Q: What does PBEsol give for stannite-type Cu2CdGeTe4 (+1.6% uniaxial strain along [001], other dimensions held)?
A: The energy relative to the unstrained cell is 1.540 meV/atom and the uniaxial stress, positive in tension is 1.086 GPa.

Task: estimate the PBEsol result for GaAlAsSb (R3m) (-1% biaxial strain in the (0001) plane).
Answer: energy relative to the unstrained cell 2.319 meV/atom and mean in-plane stress, positive in tension -1.292 GPa

Task: estimate the optB88-vdW result for MgPb2I6 (C2/m) (+1.5% uniaxial strain along [010]).
Answer: energy relative to the unstrained cell 0.665 meV/atom and uniaxial stress, positive in tension 0.353 GPa

Q: What does MACE-MPA-0 (machine-learned potential) give for corundum divanadium trioxide (-1% biaxial strain in the (10-10) plane)?
A: The energy relative to the unstrained cell is 1.555 meV/atom and the mean in-plane stress, positive in tension is -2.354 GPa.

Task: estimate the PBEsol result for B4P3Sb (P3m1) (+1% uniaxial strain along [1-100]).
Answer: energy relative to the unstrained cell 1.106 meV/atom and uniaxial stress, positive in tension 2.815 GPa

Q: What does PET-OMat-S (machine-learned potential) give for SrCaSc4O8 (F-43m) (+2.25% biaxial strain in the (110) plane)?
A: The energy relative to the unstrained cell is 9.192 meV/atom and the mean in-plane stress, positive in tension is 4.741 GPa.

Task: estimate the r²SCAN+D3(BJ) result for Te2Se (R3m) (-3% biaxial strain in the (0001) plane, other dimensions held).
Answer: energy relative to the unstrained cell 16.96 meV/atom and mean in-plane stress, positive in tension -3.089 GPa

Task: estimate the MACE-MPA-0 (machine-learned potential) result for Be2HgZnSe4 (Cm) (+5.4% shear strain between [100] and [010]).
Answer: energy relative to the unstrained cell 4.586 meV/atom and shear stress 1.234 GPa

Task: estimate the SevenNet-l3i5 (machine-learned potential) result for Mg2RuGa3 (R-3m) (-1% biaxial strain in the (0001) plane).
Answer: energy relative to the unstrained cell 1.261 meV/atom and mean in-plane stress, positive in tension -1.214 GPa

Task: estimate the r²SCAN+rVV10 result for BSe (boron monoselenide) (R-3m) (+2% biaxial strain in the (0001) plane).
Answer: energy relative to the unstrained cell 11.00 meV/atom and mean in-plane stress, positive in tension 5.282 GPa

Task: estimate the PBEsol result for half-Heusler HfPtGe (F-43m) (+1.6% biaxial strain in the (111) plane).
Answer: energy relative to the unstrained cell 7.979 meV/atom and mean in-plane stress, positive in tension 4.489 GPa

Q: What does LDA give for rock-salt InN (Fm-3m) (+1% uniaxial strain along [111], other dimensions held)?
A: The energy relative to the unstrained cell is 1.310 meV/atom and the uniaxial stress, positive in tension is 3.491 GPa.

Q: What does r²SCAN+D4 give for In3Al3NP5 (P3m1) (+1.5% uniaxial strain along [1-100], other dimensions held)?
A: The energy relative to the unstrained cell is 2.157 meV/atom and the uniaxial stress, positive in tension is 2.193 GPa.

Q: What does HSE06 give for TaNbMo8 (Cmmm) (+1% biaxial strain in the (001) plane)?
A: The energy relative to the unstrained cell is 3.976 meV/atom and the mean in-plane stress, positive in tension is 4.147 GPa.

Task: estimate the PBEsol result for AlInWO6 (P312) (+2% biaxial strain in the (10-10) plane).
Answer: energy relative to the unstrained cell 10.23 meV/atom and mean in-plane stress, positive in tension 7.627 GPa

Q: What does rVV10 give for BaZrO3 (barium zirconium oxide) (I4/mcm) (-3% biaxial strain in the (001) plane)?
A: The energy relative to the unstrained cell is 26.00 meV/atom and the mean in-plane stress, positive in tension is -9.187 GPa.

Q: What does PET-MAD-S 1.6+D3(BJ) (machine-learned potential) give for K2SeI4 (I4/mmm) (+2.25% shear strain between [001] and [110])?
A: The energy relative to the unstrained cell is 0.305 meV/atom and the shear stress is 0.114 GPa.

Task: estimate the PBEsol result for Zr3GeO8 (I-42m) (-2% biaxial strain in the (110) plane).
Answer: energy relative to the unstrained cell 9.989 meV/atom and mean in-plane stress, positive in tension -7.541 GPa

Task: estimate the MACE-MPA-0 (machine-learned potential) result for Al4GeO8 (C2/m) (+1% uniaxial strain along [100]).
Answer: energy relative to the unstrained cell 0.446 meV/atom and uniaxial stress, positive in tension 1.487 GPa

Task: estimate the PET-OMAD-S (machine-learned potential) result for anticotunnite dilithium oxide (+2.4% biaxial strain in the (001) plane, other dimensions held).
Answer: energy relative to the unstrained cell 5.153 meV/atom and mean in-plane stress, positive in tension 4.317 GPa

Q: What does r²SCAN give for Ti2CSi (P63/mmc) (+1.5% biaxial strain in the (0001) plane)?
A: The energy relative to the unstrained cell is 6.033 meV/atom and the mean in-plane stress, positive in tension is 4.813 GPa.

Task: estimate the SevenNet-0 (machine-learned potential) result for CdBe7S5Se3 (P3m1) (+1.5% biaxial strain in the (0001) plane).
Answer: energy relative to the unstrained cell 3.161 meV/atom and mean in-plane stress, positive in tension 1.969 GPa

Task: estimate the PET-OMAD-S (machine-learned potential) result for alpha-germanium(II) telluride (R3m) (+3% uniaxial strain along [11-20], other dimensions held).
Answer: energy relative to the unstrained cell 6.277 meV/atom and uniaxial stress, positive in tension 2.469 GPa

Q: What does PBEsol give for NbP2 (niobium diphosphide) (C2/m) (+3.6% uniaxial strain along [010], other dimensions held)?
A: The energy relative to the unstrained cell is 16.52 meV/atom and the uniaxial stress, positive in tension is 9.024 GPa.